Calculated properties

orthorhombic TiAg6Al5 (Cmmm, orthorhombic) | DFT-PBEsol | density of states within about 0.4 eV of the Fermi level: 0.447 states/eV per atom
monoclinic TaW3S5Se3 (Cm, monoclinic) | r2SCAN+D3(BJ) | density of states within about 0.4 eV of the Fermi level: 0.242 states/eV per atom
TaW3S4Se4 (Imm2), -1.6% biaxial strain in the (010) plane | r2SCAN+D3(BJ) | density of states within about 0.4 eV of the Fermi level: 0.289 states/eV per atom | energy relative to the unstrained cell: 8.487 meV/atom | mean in-plane stress, positive in tension: -4.425 GPa
monoclinic Co2Pt2NiAl (C2/m, monoclinic), parallel spin alignment | vdW-DF2 | density of states within about 0.4 eV of the Fermi level: 1.217 states/eV per atom | spin polarisation near the Fermi level: -57.77 % | largest spin moment on one atom: 1.609 μB
trigonal HfVSn2S8 (P3m1, trigonal), alternating spin-up and spin-down (0001) planes | r2SCAN+D3(BJ) | density of states within about 0.4 eV of the Fermi level: 0.232 states/eV per atom | largest spin moment on one atom: 1.464 μB
orthorhombic Ti3Co5Al4 (Pmm2, orthorhombic) | AM05 | density of states within about 0.4 eV of the Fermi level: 0.743 states/eV per atom | spin polarisation near the Fermi level: -7.92 % | largest spin moment on one atom: 0.456 μB
cubic Mn8CoNi3Al4 (P-43m, cubic), [110] axis strained uniaxially by +1.6% | DFT-r2SCAN (remark: doubtful: the cells may be in different spin or electronic states, so their differences needn't come from the stated change) | density of states within about 0.4 eV of the Fermi level: 0.690 states/eV per atom | spin polarisation near the Fermi level: -38.85 % | largest spin moment on one atom: 3.355 μB
hexagonal Ba2Cu2BiAs (P-6m2, hexagonal), at 0.5 GPa | DFT-r2SCAN | density of states within about 0.4 eV of the Fermi level: 0.173 states/eV per atom
orthorhombic MoPtB2 (Pnma, orthorhombic), at the lattice parameters of MoNiB2 | DFT-PBEsol | density of states within about 0.4 eV of the Fermi level: 0.235 states/eV per atom
monoclinic Sc6SnGeS4 (C2/m, monoclinic), [010] axis strained uniaxially by -2% | DFT-PBEsol | density of states within about 0.4 eV of the Fermi level: 0.580 states/eV per atom | energy relative to the unstrained cell: 0.893 meV/atom | uniaxial stress, positive in tension: -0.557 GPa
orthorhombic TaPb2 (Fddd, orthorhombic), at the lattice parameters of TaSn2 | DFT-PBEsol | density of states within about 0.4 eV of the Fermi level: 0.496 states/eV per atom
Y3NiLiCuAl3 (P-62c), +1.6% biaxial strain in the (0001) plane | BEEF-vdW | density of states within about 0.4 eV of the Fermi level: 0.811 states/eV per atom
tetragonal Ti4ZnRh (P4/nmm, tetragonal) | DFT-PBEsol | density of states within about 0.4 eV of the Fermi level: 0.732 states/eV per atom
trigonal NbSn3Se8 (P3m1, trigonal) | MS1 (remark: doubtful: the average over energy may be far from the value at the Fermi level itself, and can even change the other way) | density of states within about 0.4 eV of the Fermi level: 0.210 states/eV per atom
tetragonal Ti6ZnSn (P4/mmm, tetragonal), uniaxial strain ∥ [001]: -3%, transverse dimensions constant | DFT-PBEsol | density of states within about 0.4 eV of the Fermi level: 1.245 states/eV per atom | energy relative to the unstrained cell: 9.313 meV/atom | uniaxial stress, positive in tension: -4.843 GPa
PbGe10C3 (Imm2) | BEEF-vdW (remark: doubtful) | density of states within about 0.4 eV of the Fermi level: 0.248 states/eV per atom
tetragonal TiRh4ZnCdAl (P4mm, tetragonal), [001] axis strained uniaxially by +2% | DFT-PBEsol | density of states within about 0.4 eV of the Fermi level: 0.301 states/eV per atom | energy relative to the unstrained cell: 2.499 meV/atom | uniaxial stress, positive in tension: 2.869 GPa
CrRh3 (Pm-3m), spins parallel | DFT-PBEsol | density of states within about 0.4 eV of the Fermi level: 0.986 states/eV per atom | spin polarisation near the Fermi level: 33.70 % | largest spin moment on one atom: 1.629 μB
tetragonal CrInAl2 (I4/mmm, tetragonal) | DFT-PBEsol | density of states within about 0.4 eV of the Fermi level: 0.390 states/eV per atom | largest spin moment on one atom: 2.213 μB
TaNb2MoW12 (Fmmm), at 16 GPa | BEEF-vdW | density of states within about 0.4 eV of the Fermi level: 0.422 states/eV per atom
Fe2Ni9As (P4/mmm), at 5 GPa | optPBE-vdW | density of states within about 0.4 eV of the Fermi level: 0.939 states/eV per atom | spin polarisation near the Fermi level: -47.61 % | largest spin moment on one atom: 2.883 μB
rhombohedral AuNiF6 (R-3, rhombohedral) | DFT-r2SCAN | density of states within about 0.4 eV of the Fermi level: 0.342 states/eV per atom | spin polarisation near the Fermi level: -97.68 % | largest spin moment on one atom: 1.750 μB
Ti6O (P-31c) | DFT-r2SCAN | density of states within about 0.4 eV of the Fermi level: 0.742 states/eV per atom
orthorhombic Nb3Ru6Ti2Al (Immm, orthorhombic) | r2SCAN+rVV10 (remark: doubtful: the average over energy may be far from the value at the Fermi level itself, and can even change the other way) | density of states within about 0.4 eV of the Fermi level: 0.772 states/eV per atom